Simulation summary

| formula | case | functional | remark | result |
|---|---|---|---|---|
| bond-breaking step MoF$_{6}$* → MoF$_{5}$* + F* on hydrogen-precovered molybdenum (321), 10.8 H nm⁻² | slab cell with a surface area of 1.11 nm² | rev-vdW-DF2 | this method missed its lab check on clean surfaces' barriers; an adsorbed state may be short-lived; a ligand has nearly left the adsorbed molecule; further bonds break past the saddle | activation energy (E$_{a}$) relative to the adsorbed reactant state 0.01 eV |
| surface-mediated loss of the CH$_{3}$CH(CH$_{3}$)NCHCHNC(CH$_{3}$)CH$_{3}$ ligand, Ni(CH$_{3}$CH(CH$_{3}$)NCHCHNC(CH$_{3}$)CH$_{3}$)* → Ni* + CH$_{3}$CH(CH$_{3}$)NCHCHNC(CH$_{3}$)CH$_{3}$*, on Al/Ni-terminated NiAl(110) | - | optB88-vdW//rev-vdW-DF2 | the same calculation in rev-vdW-DF2 missed its lab check; an earlier saddle may be higher; the saddle is mainly another motion than the bond's breaking | activation energy (E$_{a}$) relative to the adsorbed reactant state 0.70 eV |
| gas-phase dissociative ionization e⁻ + MoOCl(OEt) → MoOCl⁺ + OEt + 2 e⁻ | - | r²SCAN-D4//ωB97X-D3(BJ) | not checked against measurements; a structure keeps a stray imaginary mode | thermodynamic threshold (T = 0 K) 12.38 eV |
| Ba + W system (two neutral atoms in free space) | sign convention: + for a positive W end, state: lowest found | scalar-relativistic r²SCAN | - | μ at 2.6 Å separation -6.43 D |